First-principles data

compound; space group; case; functional; E_vac − E_VBM [eV]; measured
NaBiO2(001) surface; C2/c, No. 15; 4.8 Å film; HSE06; 5.6; -
orthorhombic perovskite strontium hafnium oxide(100) surface; Pnma, No. 62; 11.6 Å film; r2SCAN; 6.1; -
YTaO4 (yttrium orthotantalate); P21, No. 4; (100) face, 5.2 Å film; RPBE; 6.4; -
SnSiGe2; R3m; (11-20) surface, 4.2 Å film, hydrogen-capped; LDA; 5.1; -
In5NP3As(010) surface; Imm2, No. 44; 6.1 Å film; HSE06; 5.2; -
Li3As (trilithium arsenide); P6/mmm, No. 191; (11-20) face, 4.5 Å film; PBE+D3(BJ); 3.2; -
InN (indium mononitride); -; (11-20) face, 3.5 Å film; PW91; 5.5; -
BN (boron nitride); P-6m2, No. 187; isolated sheet, 1 layer; PBE; 5.8; -
InGaS2; Pmn21; (100) surface, 5.7 Å film; rev-vdW-DF2; 5.6; -
YSc2N3(001) surface; Immm, No. 71; 19.5 Å film; r2SCAN; 3.7; -
MgTe (magnesium telluride); Fm-3m, No. 225; (110) face, 8.4 Å film; PBE0@PBE; 5.7; -
wurtzite gallium(III) antimonide(10-10) surface; P63mc, No. 186; 3.7 Å film; HSE06@PBE; 5.2; GaSb (F-43m): ionisation energy 4.8 eV (photoemission threshold)
CdZnTe2(110) surface; I-42d, No. 122; 6.7 Å film; PBE; 5.3; -
MgO (magnesium monoxide); -; (110) face, 11.9 Å film; PBEsol; 4.7; MgO (Fm-3m): ionisation energy 6.7 eV (MIES)
Ga2Al2SiO8(001) surface; C2/m, No. 12; 7.4 Å film; LDA; 7.0; -
zircon (ZrSiO4); -; (110) face, 9.4 Å film; LAK; 8.2; -
R-niobia(110) surface; -; 7.3 Å film; HSE06@PBE; 7.9; Nb2O5 (phase not stated): ionisation energy 7.79 eV
Sc3C2F(11-20) surface; P-3m1, No. 164; 6.6 Å film; HSE06; 3.6; -
In2AlP2As; P3m1; (11-20) surface, 8.3 Å film; HSEsol; 5.8; -
BiSeI (bismuth selenide iodide); Pnma, No. 62; (010) face, 4.2 Å film; PBEsol; 6.1; "BiSeI (Pnma): ionisation energy 6.3 eV (approximate; BiOI contamination observed on sample surface)"
α-quartz silicon(IV) oxide(0001) surface; P3221, No. 154; 12.7 Å film; r2SCAN+D3(BJ); 8.7; SiO2 (amorphous): ionisation energy 9.4 eV
ferroelectric LiNbO3; R3c; (11-20) surface, 5.2 Å film; vdW-DF2; 7.1; -
CuPt-ordered InGaSb2(11-20) surface; -; 11.4 Å film; PBE; 4.5; -
WMoO6; Pmn21, No. 31; isolated sheet, 2 layers; r2SCAN+rVV10; 9.2; -
HfZr3Se8; P-3m1, No. 164; isolated sheet, 2 layers; rev-vdW-DF2; 5.7; -
AlN (aluminium nitride); -; (10-10) face, 13.5 Å film; PBEsol; 5.7; AlN (P63mc): ionisation energy 9.5 eV (air-exposed epitaxial film, unchanged after sputter and anneal, synchrotron ARUPS)
In3NAs2(100) surface; I-4m2, No. 119; 4.1 Å film; r2SCAN; 4.8; -
2H-MoTe2; P63/mmc; sheet, 1 layer; rSCAN; 5.1; MoTe2 (P63/mmc): ionisation energy 4.9 eV ((0001) face, photoemission)
CdCl2 (cadmium dichloride); -; isolated sheet; PBE; 8.0; -
rhombohedral bismuth triselenide; -; isolated sheet, 2 layers; PBE+D3(BJ); 5.5; -
Na3As-type trisodium phosphide(0001) surface; -; 17.7 Å film; PBE+D3(BJ); 2.7; -
SnHfO3; R-3; sheet, 1 layer; LDA; 5.7; -